Simulation summary

Q: What does DFT-r2SCAN give for a complex of a lanthanum-on-aluminum substitution and an oxygen vacancy (LaAl–VO) in α-alumina (charge +2, atom: O with 4 Al at 1.85 to 2.16 Å and 1 La at 2.80 Å, 2.6 Å from the defect)?
A: The O Bader charge q (ground state) is -1.66 e and the Δq_Bader(O) relative to the pristine bulk is 0.01 e.

Q: What does r²SCAN on r²SCAN+rVV10 geometries give for an O atom (in CH3AlClO3; bonded to 2 O) of the adsorbed product of the step O-AlMeCl* + O3 → O-AlCl(CH2-OOOH)* (earlier: AlMe2Cl monomer binds at O-H and loses Me as CH4) on OH-terminated α-cristobalite SiO2(101) bearing 4.9 single Si–OH groups per square nanometer (adsorption density 0.61 nm⁻²) (remark: the product may have lower forms)?
A: The ground-state QTAIM charge of O is -0.03 e.

Task: estimate the DFT-r2SCAN result for In on Hf's site next to Nb on Hf's site in monoclinic HfO2 in P21/c (charge 0, atom: O with 1 Nb at 1.88 Å, 1 Hf at 2.13 Å and 1 In at 2.31 Å, 1.9 Å from the defect).
Answer: O Bader charge q (ground state) -1.19 e and Δq_Bader(O) relative to the pristine bulk 0.10 e

Q: What does DFT-r2SCAN give for a complex of a titanium-on-zirconium substitution and an yttrium-on-zirconium substitution (TiZr–YZr) in monoclinic zirconia (charge -1, atom: O with 1 Ti at 1.82 Å, 1 Zr at 2.18 Å and 1 Y at 2.26 Å, 1.8 Å from the defect)?
A: The O Bader charge q (ground state) is -1.22 e and the Δq_Bader(O) relative to the pristine bulk is 0.08 e.